Computed values

* SnPbGe₂ in Pmn2₁, #31, -3% biaxial strain in the (001) plane, other dimensions held: r2SCAN avg. NN distance r_NN 2.625 Å, smallest first-neighbour distance of lead 2.675 Å, maximum first-shell Pb–neighbour separation r_max 2.687 Å
* WMo7N8 in P3m1, -4.5% biaxial strain in the (0001) plane, other dimensions held: PBE avg. NN distance r_NN 2.122 Å, smallest first-neighbour distance of nitrogen 2.120 Å, maximum first-shell N–neighbour separation r_max 2.127 Å
* HfMo₂N₃ in P3̄m1, #164, on the lattice of HfRu2N3: PBEsol avg. NN distance r_NN 2.153 Å, mean distance between the molybdenum site and the 6 closest atoms 2.148 Å
* InGaPSb in Pmm2, #25, +2.4% biaxial strain in the (100) plane, other dimensions held: PBE avg. NN distance r_NN 2.599 Å, smallest first-neighbour distance of antimony 2.711 Å, maximum first-shell Sb–neighbour separation r_max 2.838 Å
* ordered SnS₀.₅Te₁.₅ in P3m1, #156, on the lattice of Mo2STe3: rev-vdW-DF2 avg. NN distance r_NN 2.907 Å, mean distance between the tin site and the 6 closest atoms 2.956 Å
* PbSnBi₂ in P3m1, #156, on the lattice of PbGeBi2: PBE avg. NN distance r_NN 3.143 Å, mean distance between the tin site and the 3 closest atoms 3.116 Å
* LuLaTe₆, sheet, +1.2% biaxial strain in its plane: PBEsol avg. NN distance r_NN 3.124 Å, thickness d from the bottommost to the topmost atom 9.079 Å, smallest first-neighbour distance of tellurium 3.082 Å, maximum first-shell Te–neighbour separation r_max 3.358 Å
* Zn₂PBr in R3m, #160, +2.25% shear strain between [11-20] and [1-100]: PBE+D3(BJ) avg. NN distance r_NN 2.356 Å, smallest first-neighbour distance of bromine 2.620 Å, maximum first-shell Br–neighbour separation r_max 2.659 Å
* WC-type molybdenum phosphide, -3% biaxial strain in the (0001) plane, other dimensions held: PBEsol avg. NN distance r_NN 2.398 Å, smallest first-neighbour distance of molybdenum 2.398 Å, maximum first-shell Mo–neighbour separation r_max 2.398 Å
* RuNiAl3 in I4mm, +2% biaxial strain in the (110) plane, other dimensions held: PBE avg. NN distance r_NN 2.540 Å, smallest first-neighbour distance of ruthenium 2.534 Å, maximum first-shell Ru–neighbour separation r_max 3.117 Å
* Pt₅RuGe₂Si in Pm, #6, +2% biaxial strain in the (100) plane, other dimensions held: PBE avg. NN distance r_NN 2.458 Å, smallest first-neighbour distance of silicon 2.365 Å, maximum first-shell Si–neighbour separation r_max 2.586 Å
* WMo3S4Se4 in Pm, -3% biaxial strain in the (001) plane, other dimensions held: PBE+D3(BJ) avg. NN distance r_NN 2.423 Å, smallest first-neighbour distance of selenium 2.504 Å, maximum first-shell Se–neighbour separation r_max 2.517 Å